Calculated properties

| Crystal | System | Theory | Remark | Minimum log10 ratio of the uptake rate on W(110) to that on SiO₂ at 150 °C | Minimum log10 ratio of the uptake rate on W(110) to that on SiO₂ at 250 °C | Minimum log10 ratio of the uptake rate on W(110) to that on SiO₂ at 350 °C | Orders of magnitude by which uptake on W(110) is faster than on SiO₂ at 150 °C, upper limit | Orders of magnitude by which uptake on W(110) is faster than on SiO₂ at 250 °C, upper limit | Orders of magnitude by which uptake on W(110) is faster than on SiO₂ at 350 °C, upper limit |
|---|---|---|---|---|---|---|---|---|---|
| bare tungsten(110) versus amorphous SiO₂, OH coverage 4.1 nm⁻² | initial uptake of methoxo(methyl)bis(methylcyclopentadienyl)hafnium after the inhibitor acetylacetone (enol) (100 Pa; a layer with a one-molecule gap in each cell wherever it stays), precursor pressure of 10 Pa | transition-state theory on optB88-vdW//r²SCAN+rVV10 (no better than guessing on published processes) | r2SCAN+rVV10 missed its lab check on sticking probabilities; first steps on ideal surfaces, not a film's selectivity; one patch of a glass that a learned potential made; the limits are for a further step that takes 1 s or no time; the reference surface relaxed to a lower form; the slab has a lower form; this approach missed its lab check on selectivity; uptake on W(110) may be too low | -17.1 | -17.9 | -18.3 | 0.0 | -4.9 | -5.2 |